Q: What does r2SCAN give for a VMoB₂(113) slab (Amm2, no. 38)?
A: The surface energy γ is 3.55 J m-2.

Task: estimate the r2SCAN result for a Be₂SnGeP₄(211) slab (I-4, no. 82) (remark: may be polar).
Answer: surface energy γ 1.16 J m-2